We ran r2SCAN meta-GGA on O in an interstitial position in wurtzite GaN (overall spin moment 1 μB when the defect charge is +1, 0 μB when it is 0) (remark: the same atoms are lower as another defect) and found that its mass-weighted displacement ΔQ between the charge states (+1/0) is 3.59 amu^½ Å and its largest displacement of an atom between the charge states (+1/0) is 0.43 Å.

When interstitial C in monoclinic HfO2 (P21/c) (net spin 0 μB at charge +4 and 1 μB at charge +3, in a metastable form at charge +3) is calculated with HISS (remark: one charge is never the lowest (negative U)), the mass-weighted displacement ΔQ between the charge states (+4/+3) is 3.28 amu^½ Å and the largest displacement of an atom between the charge states (+4/+3) is 0.17 Å.

When the N–vacancy pair in diamond-cubic Ge (Fd-3m) (overall spin moment 1 μB when the defect charge is 0, 0 μB when it is -1) is calculated with HSE06 hybrid DFT (remark: the spin is unsure; depends on the cell's size), the mass-weighted displacement ΔQ between the charge states (0/-1) is 3.08 amu^½ Å and the largest displacement of an atom between the charge states (0/-1) is 0.24 Å.

When the Ga vacancy in monoclinic Ga₂O₃ (Ga site with O coordination number 4 and average bond distance 1.84 Å, supercell moment 2 μB for charge -1, 1 μB for charge -2, metastable atomic arrangement for charge -1) is calculated with HISS (remark: one charge is never the lowest (negative U)), the mass-weighted displacement ΔQ between the charge states (-1/-2) is 2.64 amu^½ Å and the largest displacement of an atom between the charge states (-1/-2) is 0.15 Å.

We ran HSE06 hybrid DFT on the complex formed by B at a substitutional site and Zn at a substitutional site in diamond cubic Si (overall spin moment 0 μB when the defect charge is -1, 1 μB when it is -2) (remark: the pair isn't bound at some charges) and found that its mass-weighted displacement ΔQ between the charge states (-1/-2) is 3.56 amu^½ Å and its largest displacement of an atom between the charge states (-1/-2) is 0.41 Å.

We ran HISS on the O vacancy in low quartz (SiO₂) (overall spin moment 0 μB when the defect charge is +2, 1 μB when it is +1) (remark: one charge is never the lowest (negative U)) and found that its mass-weighted displacement ΔQ between the charge states (+2/+1) is 4.21 amu^½ Å and its largest displacement of an atom between the charge states (+2/+1) is 0.63 Å.

We ran DD-r2SCAN on substitutional Tc on the Si site in zinc-blende Si₀.₅Ge₀.₅ (ordered alloy, total magnetic moment 1 μB for q = 0 and 0 μB for q = -1) and found that its mass-weighted displacement ΔQ between the charge states (0/-1) is 0.83 amu^½ Å and its largest displacement of an atom between the charge states (0/-1) is 0.04 Å.

We ran HISS on the complex formed by substitutional B on the Si site and H in an interstitial position in beta-Si₃N₄ (net spin moment: 0 μB for charge 0, 1 μB for charge -1, metastable defect configuration for charge -1) (remark: it has rearranged away from the named sites; one charge is never the lowest (negative U)) and found that its mass-weighted displacement ΔQ between the charge states (0/-1) is 1.69 amu^½ Å and its largest displacement of an atom between the charge states (0/-1) is 0.82 Å.

When the Zn vacancy in wurtzite ZnO (overall spin moment 2 μB when the defect charge is 0, 1 μB when it is -1) is calculated with HISS, the mass-weighted displacement ΔQ between the charge states (0/-1) is 2.73 amu^½ Å and the largest displacement of an atom between the charge states (0/-1) is 0.18 Å.

We ran HISS on substitutional Hg on the Zr site in monoclinic ZrO₂ (overall spin moment 1 μB when the defect charge is -1, 0 μB when it is -2) (remark: one charge is never the lowest (negative U)) and found that its mass-weighted displacement ΔQ between the charge states (-1/-2) is 2.60 amu^½ Å and its largest displacement of an atom between the charge states (-1/-2) is 0.16 Å.

We ran HSE06 hybrid DFT on C in an interstitial position in alpha-Al₂O₃ (overall spin moment 1 μB when the defect charge is +3, 0 μB when it is +2) (remark: the same atoms are lower as another defect) and found that its mass-weighted displacement ΔQ between the charge states (+3/+2) is 3.25 amu^½ Å and its largest displacement of an atom between the charge states (+3/+2) is 0.41 Å.

When an O interstitial in InGaZnO₄ (P2/m) (cation-ordered cell, M = 0 μB at charge +2, M = 1 μB at charge +1) is calculated with r2SCAN meta-GGA (remark: one charge would lose its carrier to a band), the mass-weighted displacement ΔQ between the charge states (+2/+1) is 9.43 amu^½ Å and the largest displacement of an atom between the charge states (+2/+1) is 0.93 Å.

When O-vacancy defect near the interface between SiO₂ and Si(111) (interface 2, depth 1.0 Å into a-SiO₂, 2 silicon neighbors) is calculated with HSE06 hybrid DFT (remark: one site in one model; one charge is only metastable; not converged with the cell's size; this method missed its lab check; includes rebonding), the mass-weighted displacement ΔQ between the charge states (+2/0) is 15.4 amu^½ Å.

When substitutional Ag on the Si site in 4H-SiC (at the h site of Si, total magnetic moment 2 μ_B for q = +1 and 3 μ_B for q = 0) is calculated with r2SCAN meta-GGA, the mass-weighted displacement ΔQ between the charge states (+1/0) is 0.46 amu^½ Å and the largest displacement of an atom between the charge states (+1/0) is 0.03 Å.

We ran r2SCAN meta-GGA on substitutional Be on the In site in cubic In₂O₃ (In site type: 6 × O at mean 2.19 Å, spin polarization 2 μB at q = +1 and 1 μB at q = 0) (remark: the same atoms are lower as another defect) and found that its mass-weighted displacement ΔQ between the charge states (+1/0) is 2.43 amu^½ Å and its largest displacement of an atom between the charge states (+1/0) is 0.14 Å.

We ran HSE06 hybrid DFT on substitutional Zr on the La site in hexagonal La₂O₃ (net spin moment: 0 μB for charge +1, 1 μB for charge 0, metastable defect configuration for charge +1) and found that its mass-weighted displacement ΔQ between the charge states (+1/0) is 2.86 amu^½ Å and its largest displacement of an atom between the charge states (+1/0) is 0.13 Å.

When Ru at a substitutional site in C (Fd-3m) (overall spin moment 0 μB when the defect charge is 0, 1 μB when it is -1) is calculated with DD-r2SCAN, the mass-weighted displacement ΔQ between the charge states (0/-1) is 1.56 amu^½ Å and the largest displacement of an atom between the charge states (0/-1) is 0.15 Å.

When near-interface oxygen vacancy in a-HfO₂/a-Al₂O₃ (1.9 Å from interface 2 in a-Al₂O₃, coordinated by 3 Al and 1 Hf) is calculated with HSE06 hybrid DFT (remark: one site in one model; a nearby site is lower; a lower state of another sort isn't counted; not converged with the cell's size; a lower structure may be missing; this method missed its lab check; includes rebonding), the mass-weighted displacement ΔQ between the charge states (+2/0) is 16.4 amu^½ Å.

We ran HSE06 hybrid DFT on V_O near the nitrided SiO₂/polar-face 4H-SiC interface (defect 3.0 Å deep in amorphous SiO₂ from interface no. 1, nitridated SiO₂ on the Si face of (0001) 4H-SiC, at a site bound to 2 Si) (remark: one site in one model; a lower state of another sort isn't counted; this method missed its lab check; includes rebonding) and found that its mass-weighted displacement ΔQ between the charge states (+2/0) is 8.1 amu^½ Å.